## Bi6FeP2O14F2 in C2/c, monoclinic
r2SCAN+U results
electron mass (along b): 0.44 m_e
electron mass (at 4° from a): 0.45 m_e
electron mass (at 4° from the normal to the ab plane): 1.3 m_e

## Fr2ZnSe2 in Ibam
r2SCAN+rVV10 results
electron mass (along c): 0.20 m_e
electron mass (along a): 0.22 m_e
electron mass (along b): 0.23 m_e

## K2Mn3Br2Cl6 in R-3m, rhombohedral
r2SCAN+U+rVV10 results
electron mass (in the ab plane): 1.8 m_e

## Mn2VCl6 in C2/m, monoclinic
r2SCAN+U+rVV10 results
electron mass (along b): 0.77 m_e

## C16H19BrFeO3 in P2_1, monoclinic
r2SCAN+rVV10 results
electron mass (along b): 15 m_e
electron mass (at 13° from a): 29 m_e

## Li3CrO4 in P212121
r2SCAN+U results
electron mass (along a): 14 m_e
electron mass (along c): 25 m_e
electron mass (along b): 46 m_e

## CsAgPuBr5 in C2/c, monoclinic
r2SCAN+rVV10 results
electron mass (at 5° from c): 18 m_e
electron mass (along b): 27 m_e

## K2BiUO6 in P4/m, tetragonal
DFT-r2SCAN results
electron mass (in the ab plane): 6.6 m_e
electron mass (along c): 1.4 m_e

## Na4CuAuP2 in C2/m, monoclinic
DFT-r2SCAN results
electron mass (at 7° from c): 0.099 m_e
electron mass (at 7° from the normal to the bc plane): 0.81 m_e
electron mass (along b): 0.86 m_e

## Ba4YNp3O12 in C2/m
DFT-r2SCAN results
electron mass (at 18° from c): 16 m_e
electron mass (at 18° from the normal to the bc plane): 24 m_e
electron mass (along b): 39 m_e

## ZnTeI in C2/m
r2SCAN+rVV10 results
electron mass (at 8° from [101]): 0.20 m_e
electron mass (at 21° from [10−1]): 0.83 m_e
electron mass (along b): 0.84 m_e

## C10H10Na2O8S2 in P2_1/c, monoclinic
r2SCAN+rVV10 results
electron mass (along b): 1.1 m_e